When triclinic C9H9BrN2O4 in P-1, #2 is calculated with HSE06, the calculated electronic band gap is 3.4 eV.
We ran r²SCAN+rVV10 on orthorhombic AlNbBr8 in Cmcm, #63 and found that its calculated electronic band gap is 1.7 eV.
When monoclinic PdAu3F9 in Cc, #9 is calculated with HSE06, the calculated electronic band gap is 0.3 eV.
We ran HSE06 on cubic Sr2YPtO6 in Fm-3m, #225 and found that its calculated electronic band gap is 0.0 eV.